Calculated properties

We ran harmonic transition-state theory on optB88-vdW//rev-vdW-DF2 on the reaction Ru(CH<sub>2</sub>CHCH<sub>2</sub>)<sub>2</sub>* + O* → Ru(CH<sub>2</sub>CHCH<sub>2</sub>)* + CH<sub>2</sub>CHCH<sub>2</sub>O* on the Ru(0001) surface (remark: the same calculation in rev-vdW-DF2 missed its lab check on barriers; the path may rise further; a lower path, on which other bonds change too, may exist; the barrier may be far too high, as the path may not begin at the reactant's lowest pose; only an estimate, as no saddle converged) and found that its base-10 logarithm of the per-site forward rate constant in s⁻¹ at 200 °C and unit coverages is -4.7, its base-10 logarithm of the per-site forward rate constant in s⁻¹ at 300 °C and unit coverages is -1.4, its base-10 logarithm of the per-site forward rate constant in s⁻¹ at 400 °C and unit coverages is 0.9 and its log10 of the site-normalized backward rate constant in s⁻¹ at unit coverages, 300 °C is 5.2.
When the polar Pca2₁ phase of ZrO<sub>2</sub> with 3.12 cat.% Sr and compensating vacancies on 1.56% of O sites (ε = +2% (biaxial), (001) film, Zr<sub>31</sub>SrO<sub>63</sub> SQS supercell, uniform P reversal, spacer and polar layers trading places) is calculated with r2SCAN+rVV10 (remark: not checked against measurements), the total energy change on polarization reversal with the dopant configuration frozen is 13.7 meV per formula unit and the P<sub>s</sub> along c (ΔP/2) is 41.2 μC cm⁻².
We ran LC-ωPBE-D3(BJ)/SMD//B3LYP-D4 on H<sub>3</sub>O⁺-assisted cleavage of the Ti–N bond in Ti(OH)<sub>3</sub>-NH<sub>2</sub> (a model cluster for the oxidized titanium nitride surface) by HF in water (microsolvated by 3 additional H2O, c(preassociated etchant) = 1 mol/L, entering ligand first adds to the metal center) (remark: this method missed its lab check; includes the metal's uptake of water; the metal may hold too few waters) and found that its G<sub>rel</sub> of the reactant complex (RC) at 25 °C, with the infinitely separated reactants set to zero is -56.6 kJ/mol, its ΔG<sub>TS1</sub> vs. isolated reactants (Ti–F bond making plus 2 H transfers, T = 25 °C) is -35.6 kJ/mol, its free energy at 25 °C of the intermediate with the bond unbroken and a new non-aqua ligand on the metal centre, relative to the isolated reactants is -90.8 kJ/mol, its ΔG‡ of the second TS (Ti–N scission with H transfer, 25 °C) measured from the separated reactants is -47.7 kJ/mol and its G<sub>rel</sub> of the product complex (25 °C, reference: infinitely separated reactants) is -80.4 kJ/mol.
We ran r2SCAN+rVV10 on wurtzite AlN with Li on 8.33% of the cation sites and Ti on 16.7% of the cation sites (stress-free, one quasi-random Al36Ti8Li4N48 cell, single domain) (remark: not checked against measurements) and found that its e<sub>33</sub> is 1.98 C m⁻², its e<sub>31</sub> is -0.53 C m⁻², its e<sub>15</sub> is -0.22 C m⁻² and its e<sub>31</sub>,f is -1.42 C m⁻².
When the reaction SiBr2(CH3)2* → SiBr(CH3)2* + Br* on W(110) is calculated with r2SCAN+rVV10//rev-vdW-DF2 (remark: the same calculation in rev-vdW-DF2 missed its lab check; the barrier may be too low, as DFT didn't follow the whole path), the reaction barrier measured from the adsorbed reactant is 0.29 eV and the transition-state energy relative to the gas-phase reactant is -0.76 eV.
When the gas-phase reaction Al(CH3CH(CH2)CH3)2(N(CH3)2) → Al(CH3CH(CH2)CH2)(CH3CH(CH2)CH3) + HN(CH3)2 is calculated with r2SCAN-D4//PBE0-D3(BJ) (remark: not checked against measurements), the ΔH<sub>r</sub>(T = 298 K) is 192.0 kJ/mol.
We ran r2SCAN+rVV10 on one Na atom on substrate-free monolayer 1H-WSe<sub>2</sub> with an isolated O_Se point defect in the top Se sublayer (at the first-order saddle point of the penetration path) and found that its height above the mid-plane of the sheet is -0.92 angstrom, its Bader charge of Na is 0.79 e, its Na magnetic moment (Hirshfeld) is 0.01 Bohr magnetons, its net spin magnetization is 1 Bohr magnetons, its minimum Na–O distance is 2.23 angstrom and its minimum Na–Se distance is 2.42 angstrom.
When Si on Al's site in wurtzite AlN (P63mc) (charge 0, spin 1/2, about Cs symmetry, nucleus: N with 4 Al at 1.87 to 1.88 Å, 3.52 Å from the atom with the most spin) is calculated with PBEsol on HSE06 geometries (remark: this charge is never the stable one), the ¹⁴N isotropic hyperfine coupling constant is 25.7 MHz, the ¹⁴N dipolar HFCC A<sub>dip</sub> (A∥ = A<sub>iso</sub> + 2A_dip) is 0.88 MHz, the C<sub>Q</sub>(¹⁴N) is -0.23 MHz and the net unpaired spin inside the atomic Voronoi polyhedron is 0.033 electrons.
When an isolated neutral Sb–Pb atom pair (lowest electronic state found, classical scattering, repulsive part of the potential, vs. center-of-mass energy) is calculated with scalar-relativistic LDA (remark: not checked against measurements), the momentum transfer cross-section σ<sub>mt</sub> at a collision energy of 100 eV is 5.90 Å², the momentum transfer cross-section σ<sub>mt</sub> at a collision energy of 300 eV is 3.94 Å², the momentum transfer cross-section σ<sub>mt</sub> at a collision energy of 1000 eV is 2.31 Å² and the momentum transfer cross-section σ<sub>mt</sub> at a collision energy of 3000 eV is 1.29 Å².
We ran HSE06 on N on the Ga site in wurtzite GaN (most stable geometry for each charge state) (remark: not checked against measurements) and found that its ε(+1/0) − E<sub>VBM</sub> at ΔV/V = -1.5% (hydrostatic) is 1.867 eV, its ε(+1/0) − E<sub>VBM</sub> at ΔV/V = +1.5% (hydrostatic) is 1.827 eV, its defect level E(+1/0) − E<sub>v</sub>, (001) biaxial strain of -2% is 1.715 eV, its Fermi level above E<sub>V</sub> at which the stable charge state changes between +1 and 0, for the lowest-energy defect orientation at -1% strain under uniaxial stress along [100] is 1.787 eV and its Fermi level above E<sub>V</sub> at which the stable charge state changes between +1 and 0, for the lowest-energy defect orientation at +1% strain under uniaxial stress along [100] is 1.820 eV.
When Ti on Y's site in YAG (Y3Al5O12) (Ia-3d) is calculated with DD-RSH-CAM (remark: this method missed its lab check on levels), the ZPL energy for electron capture by the +1 charge state is 4.33 eV, the lattice reorganization energy λ (e⁻ capture, initial q = +1) is 1.37 eV, the average vibrational quantum for electron capture by a centre of charge +1 is 78 meV, the classical ΔE<sub>b</sub> for nonradiative electron capture at charge +1 is 1.61 eV, the luminescence band maximum for radiative capture of an electron by the defect with charge +1 is 2.97 eV and the full width at half maximum of the emission band at 300 K for electron capture at charge +1 is 0.81 eV.
We ran LDA on a 5-layer stack of WS2 in AbA BcB CbC BaB AcA stacking (stacking written from the bottom layer up, anion sites capitalized) (remark: not checked against measurements) and found that its calculated electronic band gap is 0.9 eV.
When CoSi<sub>2</sub>(110) surface (CaF₂ structure, non-reconstructed, cut off-axis from (111), complete Si–Co–Si sandwich atop each terrace, step-edge termination of minimum PBEsol energy midway between the Si-rich and Co-rich limits, fewest neighbors on Co (6), no excess of either element) is calculated with PBEsol (remark: not checked against measurements), the surface formation energy is 2.0 J/m².
We ran r2SCAN+rVV10 on one Cu atom on free-standing monolayer 1H-MoS2 with O in place of both S atoms of one column (remark: this method missed its lab check; a site away from the opening is lower) and found that its E<sub>sheet</sub> + E<sub>free</sub> atom − E<sub>sheet</sub>+atom at the most stable site is 1.65 eV, its most favourable site energy per Cu atom relative to bulk Cu is 2.49 eV and its energy at the most stable site relative to an adatom on the pristine sheet is 0.13 eV.
When Mo(111): cyclo[C(CHC)CHCHCHCHCH]* → cyclo[C(CC)CHCHCHCHCH]* + H* is calculated with optB88-vdW//rev-vdW-DF2 (remark: not checked against measurements), the reaction energy at infinite separation of the adsorbed species is -0.06 eV.
When the Si(GeH<sub>3</sub>)<sub>3</sub>-H + CH3CO3H reaction in water (Si-H bond oxidation, SiGe cluster model) (microsolvated by 3 additional waters, 1 mol/L etchant, concerted oxidation) is calculated with PBE0-D3(BJ)/SMD//B3LYP-D4 (remark: this method missed its lab check; B3LYP-D4 and ωB97M-V disagree, so the saddle may be misplaced), the Gibbs free energy barrier at 25 °C (largest rise from the reactants or any preceding minimum) is 107.7 kJ/mol and the log10 of the pseudo-first-order Eyring rate constant per bond in s⁻¹ at 25 °C and 1 mol/L etchant is -6.1.
We ran ωB97X-D3(BJ) on gaseous SnH(OH)3 (name: hydridotrihydroxotin) and found that its zero point energy (ZPE) is 1.268 eV, its lowest harmonic vibrational frequency is 107 1/cm and its largest harmonic wavenumber is 3893 1/cm.
We ran r2SCAN-D4/SMD//B3LYP-D4 with no outer waters on the aqueous conversion of [TiO(C3H2O4)(H2O)3] (distorted octahedral, singlet, ligand bound by 2 carboxyl O) to [Ti(C3H3O4)(OH)3(H2O)] (octahedral, singlet, ligand bound by 2 carboxyl O, protonated at carboxyl O) (balanced by liquid water; ligand, in any protonation state: malonate) (remark: not checked against measurements) and found that its standard Gibbs energy change at 25 °C is -0.1 kJ/mol.
When an O atom (bonded to 3 Ga; to 3 Ga and 1 Zn without the defect; 3.98 Å from the defect) at an O vacancy holding one H (charge -1; as H on metal; the missing O was bonded to 3 Ga; nearest metals Ga at 1.8 Å, Ga at 2.0 Å, Ga at 2.3 Å, In at 2.8 Å and Ga at 2.9 Å) in amorphous In-Ga-Zn-O (In:Ga:Zn = 1:4:1) is calculated with HSE06 on r2SCAN geometries (remark: such values missed their lab check; a learned potential made the glass; metals trap two of the electrons, and in HSE06 such forms are almost never as stable as charge +1; includes a lasting rearrangement of the glass), the C_Q (e²qQ/h) of ¹⁷O is 3.36 MHz.
When the surface step RuCl2(CO)2(ads) → RuCl(CO)2(ads) + Cl(ads) on CsCl-structured RuSi(110) with mixed Ru/Si termination is calculated with harmonic transition-state theory on RPBE//rev-vdW-DF2 (remark: the saddle has no imaginary mode on a rigid slab), the log10 k<sub>fwd</sub> (s⁻¹) at 200 °C is 7.2, the log10 k<sub>fwd</sub> (s⁻¹) at 300 °C is 8.3, the log10 k<sub>fwd</sub> (s⁻¹) at 400 °C is 9.0 and the log10 of the site-normalized backward rate constant in s⁻¹ at unit coverages, 300 °C is 6.7.
We ran r2SCAN ΔSCF on r2SCAN+rVV10 geometries on a C atom (in C7H6O; bonded to H and 2 C; one of 5 alike) of reacted benzaldehyde (inserted into a surface Si-Si bond) on Si(100)-(2×1) with every dimer capped by one OH and one H, the OH groups aligned on one side of the row (surface coverage 0.85 nm⁻²) (remark: its lab check passed, but had no case like this; other products may be lower) and found that its BE(C 1s) relative to E<sub>vac</sub> of the surface prior to adsorption (single-line experimental calibration) is 289.00 eV.
When the reaction Mo((CH3)3CN)2(N(CH3)2)2* + H* → Mo((CH3)3CN)2(N(CH3)2)* + HN(CH3)2* on Si-terminated Mo3Si(110) is calculated with harmonic transition-state theory on rev-vdW-DF2 (remark: this method missed its lab check on barriers; a lower path, on which other bonds change too, may exist), the base-10 logarithm of the per-site forward rate constant in s⁻¹ at 200 °C and unit coverages is 3.0, the base-10 logarithm of the per-site forward rate constant in s⁻¹ at 300 °C and unit coverages is 5.0, the base-10 logarithm of the per-site forward rate constant in s⁻¹ at 400 °C and unit coverages is 6.4 and the log10 of the site-normalized backward rate constant in s⁻¹ at unit coverages, 300 °C is -4.1.
When an Al dopant on a Hf site in CdI2-type HfS<sub>2</sub> is calculated with r2SCAN+rVV10 (remark: this charge state isn't settled), the d<sub>NN</sub>(Al–S) at q = 0 is 2.39 angstrom and the off-center distance of the Al dopant, charge state 0 is 0.16 angstrom.
When an O atom (bonded to 4 Zn; 3.96 Å from the defect) at interstitial H (charge +1; as a hydroxyl; nearest metals Zn at 2.2 Å, Zn at 2.6 Å, In at 2.6 Å, In at 2.7 Å and In at 2.8 Å) in amorphous In-Ga-Zn-O (In:Ga:Zn = 4:2:3) is calculated with HSE06 on r2SCAN geometries (remark: such values missed their lab check; a learned potential made the glass), the C_Q (e²qQ/h) of ¹⁷O is -1.88 MHz.
When the second transition state in the aqueous cleavage of the Si-O bond of SiF2-O in the ring SiF2O(SiH2O)4 (a cluster model of SiO2) by acid hydrolysis with H3O⁺ (3 further explicit waters, etchant at 1 mol/L, associative path; at this point: H transfer) is calculated with B3LYP-D4/C-PCM, the interatomic distance r(Si-O) for the bond to the departing group is 1.816 angstrom and the imaginary frequency (absolute value) is 402 1/cm.
We ran r2SCAN on an O atom (bonded to 1 In and 3 Zn; 3.58 Å from the defect) at interstitial H (charge +1; as a hydroxyl; nearest metals Zn at 2.4 Å, Zn at 2.4 Å, Zn at 2.5 Å, Zn at 2.7 Å and Zn at 2.8 Å) in amorphous In-Ga-Zn-O (In:Ga:Zn = 1:1:4) (remark: such values missed their lab check; a learned potential made the glass) and found that its C_Q (e²qQ/h) of ¹⁷O is 3.02 MHz and its quadrupole asymmetry parameter η is 0.76.
When the reaction AlF* + H* → Al* + HF* on Al-terminated RuAl(100) is calculated with harmonic transition-state theory on optB88-vdW//rev-vdW-DF2 (remark: the same calculation in rev-vdW-DF2 missed its lab check on barriers; a lower path, on which other bonds change too, may exist), the log10 of the site-normalized backward rate constant in s⁻¹ at unit coverages, 300 °C is 9.1.
We ran r2SCAN+rVV10 on the etch step (*O)3GeF + HF(g) → (*O)2GeF2 + *OH (HF breaking the Ge-O back bond; Ge in place of the reacting Si atom) on hydroxylated α-cristobalite SiO<sub>2</sub>(101) (4.9 OH/nm², single silanols) (simulation cell of 1.63 nm²) (remark: charges from the smooth valence density) and found that its atoms-in-molecules charge on the reacting oxygen atom in the transition structure is -1.44 e, its atoms-in-molecules charge on the reacting germanium atom in the transition structure is 2.62 e, its atoms-in-molecules charge on the reacting fluorine atom in the transition structure is -0.75 e and its atoms-in-molecules charge on the reacting hydrogen atom in the transition structure is 0.69 e.
We ran r2SCAN-D4//PBE0-D3(BJ) on the gas-phase reaction Rh(MeCp)(CO)2 + H2 → RhH(CO)2 + MeCpH (remark: not checked against measurements; the saddle lies below the separated products; oxidative addition wasn't searched) and found that its enthalpy of activation, ΔH‡, at T = 298 K for a single step, with separated reactants as the zero of enthalpy is 132.7 kJ/mol.
We ran B2GP-PLYP-D3(BJ)//ωB97X-D3(BJ) on gaseous Ir(CO)2 (name: dicarbonyliridium) (remark: not checked against measurements; a ground state's spin is unsure; the ion may have a lower form) and found that its adiabatic ionization energy is 8.52 eV.
We ran r2SCAN+rVV10 on non-polar orthorhombic (Pbcn) ZrO2 with Sc on 6.25% of the cation sites and Ta on 6.25% of the cation sites (stress-free, one quasi-random Zr28Sc2Ta2O64 cell) and found that its CN_eff(O) is 2.8 and its average bond length l<sub>av</sub> of O is 2.085 angstrom.
We ran LAK ΔSCF on r2SCAN geometries on the metal atom (of those within 4 Å) whose 1s level changes most at interstitial H (charge +1) in amorphous InGaZnO<sub>4</sub> quenched at 270 K/ps (remark: not checked against measurements; a learned potential made the glass; without the cell's charged background, about 0.2 eV higher per unit of positive charge; some sites include a lasting rearrangement of the glass) and found that its Zn 2p BE shift vs. the defect-free film's Zn mean (highest of 12 sites occupied by Zn) is 1.10 eV, its mean shift in Zn 2p core-electron binding energy (ΔCEBE) across the 4 sites whose first coordination shell is 3 O, measured from the Zn average in the defect-free film is 0.63 eV and its mean shift in Zn 2p core-electron binding energy (ΔCEBE) across the 7 sites whose first coordination shell is 4 O, measured from the Zn average in the defect-free film is 0.26 eV.